Simulation summary

Formula & Symmetry & Case & Functional & Result \\
\hline
HfVTe4 & P2/m & 2D form, 2 layers & rev-vdW-DF2 & ⟨dNN⟩ 2.769 Å; thickness between the outermost atoms 10.22 Å; average spacing between adjacent layers 6.626 Å \\
hexagonal Na3Bi & P63/mmc & (0001) surface, 19.3 Å film & DFT (PBEsol) & ⟨dNN⟩ 3.153 Å; separation of the film's two opposite outermost atomic planes 17.39 Å; min. internuclear distance 3.123 Å \\
(11-20) Mg2HgZn2Te5 surface & R3m & 4.5 Å film & DFT (PBE) & ⟨dNN⟩ 2.680 Å; separation of the film's two opposite outermost atomic planes 3.028 Å; min. internuclear distance 2.594 Å \\
(010) W3Mo2 surface & Fmmm & 8.9 Å film & DFT (PBEsol) & ⟨dNN⟩ 2.661 Å; separation of the film's two opposite outermost atomic planes 6.536 Å; min. internuclear distance 2.657 Å \\
(11-20) Cd3Zn2S3Se2 surface & R3m & 8.1 Å film & DFT (PBEsol) & ⟨dNN⟩ 2.383 Å; separation of the film's two opposite outermost atomic planes 6.587 Å; min. internuclear distance 2.250 Å \\
(110) cubic gallium(III) arsenide surface & - & 8.0 Å film & DFT (PBEsol) & ⟨dNN⟩ 2.448 Å; separation of the film's two opposite outermost atomic planes 6.560 Å; min. internuclear distance 2.435 Å \\
wurtzite CdSe & P63mc & (10-10) surface, 3.7 Å film & DFT (PBEsol) & ⟨dNN⟩ 2.569 Å; separation of the film's two opposite outermost atomic planes 1.907 Å; min. internuclear distance 2.569 Å \\
(11-20) HgZnSeTe surface & P3m1 & 6.4 Å film & r2SCAN meta-GGA & ⟨dNN⟩ 2.537 Å; separation of the film's two opposite outermost atomic planes 5.038 Å; min. internuclear distance 2.403 Å \\
TaN & P-62m & (10-10) surface, 12.0 Å film & DFT (PBEsol) & ⟨dNN⟩ 2.075 Å; separation of the film's two opposite outermost atomic planes 10.13 Å; min. internuclear distance 2.038 Å \\
(010) FeNiB2 surface & Amm2 & 5.7 Å film & DFT (PBEsol) & ⟨dNN⟩ 1.905 Å; separation of the film's two opposite outermost atomic planes 4.168 Å; min. internuclear distance 1.751 Å \\
Bi2BrI5 & Cm & 2D form, 4 layers & PBE+D3(BJ) & ⟨dNN⟩ 3.022 Å; thickness between the outermost atoms 24.37 Å; average spacing between adjacent layers 6.889 Å \\
(010) CoNiGe2 surface & Pmc2_1 & 17.8 Å film & DFT (PBE) & ⟨dNN⟩ 2.335 Å; separation of the film's two opposite outermost atomic planes 16.43 Å; min. internuclear distance 2.295 Å \\
Ca2InN & Cmcm & (001) surface, 7.5 Å film & DFT (PBE) & ⟨dNN⟩ 2.517 Å; separation of the film's two opposite outermost atomic planes 5.338 Å; min. internuclear distance 2.342 Å \\
ZrSSe & P3m1 & 2D form, 3 layers & PBE+D3(BJ) & ⟨dNN⟩ 2.597 Å; thickness between the outermost atoms 14.85 Å; average spacing between adjacent layers 5.897 Å \\
TiSi & - & (100) film, about 7 Å thick, with Hf for the outermost Ti & DFT (PBEsol) & ⟨dNN⟩ 2.665 Å; thickness between the outermost atoms 5.767 Å; nearest-neighbor distance between a substituted site and the rest of the film 2.723 Å \\
(111) fcc nickel surface & - & 10.2 Å film & DFT (PBE) & ⟨dNN⟩ 2.470 Å; separation of the film's two opposite outermost atomic planes 8.066 Å; min. internuclear distance 2.466 Å \\
ZrNbCN & P4/mmm & (110) surface, 6.9 Å film & DFT (PBE) & ⟨dNN⟩ 2.203 Å; separation of the film's two opposite outermost atomic planes 4.745 Å; min. internuclear distance 2.064 Å \\
V2SbTeS & P21/m & (010) surface, 11.6 Å film & DFT (PBEsol) & ⟨dNN⟩ 2.415 Å; separation of the film's two opposite outermost atomic planes 10.89 Å; min. internuclear distance 2.217 Å \\
(100) TaW surface & Cmmm & 8.0 Å film & r2SCAN meta-GGA & ⟨dNN⟩ 2.677 Å; separation of the film's two opposite outermost atomic planes 6.268 Å; min. internuclear distance 2.615 Å \\
(11-20) YScAlN3 surface & P3m1 & 9.5 Å film & DFT-LDA & ⟨dNN⟩ 2.030 Å; separation of the film's two opposite outermost atomic planes 8.528 Å; min. internuclear distance 1.860 Å \\
LiZn & - & (111) surface slab, about 14 Å thick, with Cu for the outermost Li & DFT (PBE) & ⟨dNN⟩ 2.527 Å; thickness between the outermost atoms 12.26 Å; nearest-neighbor distance between a substituted site and the rest of the film 2.306 Å \\
SnPtS2Se2 & P2/m & 2D form, 2 layers & rev-vdW-DF2 & ⟨dNN⟩ 2.490 Å; thickness between the outermost atoms 8.690 Å; average spacing between adjacent layers 5.547 Å \\
(010) Ti2SO surface & Imm2 & 9.2 Å film & DFT (PBEsol) & ⟨dNN⟩ 2.118 Å; separation of the film's two opposite outermost atomic planes 7.488 Å; min. internuclear distance 1.925 Å \\
(110) Fe2RhCo surface & P4/mmm & 6.1 Å film & DFT (PBEsol) & ⟨dNN⟩ 2.437 Å; separation of the film's two opposite outermost atomic planes 4.104 Å; min. internuclear distance 2.356 Å \\